Simulation summary

Compound & Space group & System & Theory & Remark & Result \\
\hline
C$_4$TaZr$_3$ & Pm-3m & constrained to the TaTi$_3$C$_4$ lattice & HSE03 & - & theoretical electronic band gap 0.00 eV \\
CsAcO2 & P63/mmc & - & DFT-PBEsol & - & lowest q = 0 optical phonon frequency ν$_{opt}$ (minus sign if imaginary) 26.67 cm-1; mean clamped-ion dielectric constant 4.087; direction-averaged n(0) 2.022 \\
Al$_4$CuIr$_3$ & P4/mmm & - & r²SCAN+SOC & - & cell volume per atom 13.3 Å³/atom \\
low-pressure magnesium boron nitride & - & at 8 GPa & DFT-r2SCAN & - & theoretical direct band gap 1.890 eV \\
Be$_2$MgS$_2$Se & Cc & -2.4% strain applied along the [001] axis & DFT-HSE06 & - & cell volume per atom 17.5 Å³/atom \\
KLaRbTe$_4$Y & P2/m & - & DFT-r2SCAN & without LO-TO splitting & ω$_{max}$(Γ) 163 cm-1 \\
Cu2CdPbSTe3 & Cm & on the lattice of Cu2CdGeSTe3 & SevenNet-0 (machine-learned potential) & - & lowest q = 0 optical phonon frequency ν$_{opt}$ (minus sign if imaginary) 19.32 cm-1 \\
Cd$_5$La & P6/mmm & - & PET-OMat-S (machine-learned potential) & - & C44 24.76 GPa; Poisson's ratio from the Hill-averaged bulk and shear moduli 0.318; isotropic aggregate V$_P$ 3.290 km s⁻¹; transverse elastic wave velocity in the polycrystal 1.700 km s⁻¹; Debye temperature from elastic constants 194.0 K \\